HfCu2S3 [P2_1/m, #11], (100) slab, 18.1 Å slab
functional: SOGGA
ionization potential (IP): 4.85 eV

Al4N2AsP [Cc]
functional: HSE06
calculated electronic band gap: 0.48 eV

Zn2CdMgS4 [P3m1, #156], phosphorus incorporated on the sulfur sublattice (next to 3 Cd and 1 Zn), x_P = 25%
functional: r2SCAN
unit-cell parameter a: 3.869 Å
unit cell dimension c: 13.32 Å
⟨d_NN⟩ (dopant site, 4-fold coordination): 2.492 Å
ΔV_atom/V_atom: -0.637 %

Cr2W4NbZrN4 [I4mm, #107]
functional: SevenNet-0 (machine-learned potential)
Voigt–Reuss–Hill shear modulus: 94.11 GPa
polycrystalline Young's modulus (Hill): 256.9 GPa
highest Γ-point phonon frequency of the simulation cell: 778.7 1/cm
mixing enthalpy with respect to P4mm NbW2CrN2 and P4mm ZrW2CrN2: -11.41 meV/atom
ν_VRH: 0.365
isotropic aggregate V_P: 5.904 km/s